Ca3SeC3 in P-6m2, (11-20) surface, 4.0 Å film by TASK -> electron affinity 0.64 eV
Ta2Fe3Ni in R-3m, Sn substituting for Ta, 1 in 8 by DFT-r2SCAN -> density of states within about 0.4 eV of the Fermi level 0.850 states/eV per atom, spin polarisation near the Fermi level -14.52 %, net spin moment of the cell 16.33 μB, largest spin moment on one atom 1.887 μB